DFT results

InMnCsCl6 in P312, trigonal | r2SCAN+U+rVV10 | mean combined spin moment of each Mn atom and the polarization it induces 5 Bohr magnetons
NiMnO3H in Cmc2_1, orthorhombic | r2SCAN+U | mean combined spin moment of each Ni atom and the polarization it induces 2 Bohr magnetons | mean combined spin moment of each Mn atom and the polarization it induces 4 Bohr magnetons
betaII-dilithium manganese silicate | r2SCAN+U | mean combined spin moment of each Mn atom and the polarization it induces 5 Bohr magnetons
MnSr2BaS4 in Cmcm, orthorhombic | r2SCAN | mean combined spin moment of each Mn atom and the polarization it induces 4.93 Bohr magnetons